Ru7Rh2Pt (P-6m2) by DFT (PBEsol) → formation energy per atom 0.0 eV/atom